Simulation summary

formula  space group  system  method  result
BaIr3B2  P6/mmm  -  r²SCAN  density 14.27 g/cm³; energy above competing phases 68 meV/atom; cohesive energy 6.38 eV/atom; states at Fermi level 0.18 per eV per atom
BaSi  #63  -  GGA-PBE  magnetic moment 0.0 μB/atom
N$_3$PrW  #161  -  r²SCAN  formation energy -1.1 eV/atom
AlNa$_3$O$_4$Rb$_2$  #5  -  r²SCAN  magnetic moment 0.0 μB/atom
O$_3$RbV  #57  -  r²SCAN  hole self-trapping energy 0.67 eV; depth of the self-trapped hole's level 1.62 eV
Nb$_3$Sb$_4$Te$_3$(111) surface  #229  -  r²SCAN  work function 4.6 eV
NaTaTe$_2$  #11  -  r²SCAN+rVV10  volume 25 Å³/atom
BiF$_{11}$Zr$_2$  #72  -  r²SCAN  magnetic moment 0.0 μB/atom
Zr2Ir2In  P4/mbm  (201) surface  RPBE  adsorption energy of C by RPBE 1.90 eV
Cu$_2$Se$_3$Si  #9  -  HSE  theoretical least direct gap 1.05 eV
dilute Sb in Ag (228 °C)  -  -  PBEsol barriers and modes in the five-frequency model  log10 of the solute's D in cm²/s -17.70
B$_2$BaHfO$_6$  #148  -  G0W0 from r²SCAN  least direct gap by G0W0 from r2SCAN 7.75 eV; excess of the least direct gap over the band gap by G0W0 from r2SCAN 0.00 eV